DFT results

We ran r2SCAN on RbGdTe4 in #125 (remark: doubtful: it includes the strain energy of another functional's geometry) and found that its ΔHf is -1.09 eV/atom.

We ran PBEsol on substitutional gold on the nickel site (Au_{Ni}) in TiNiAl2 in #156 (1 in every 9 substituted) and found that its energy of substitution is 0.19 eV.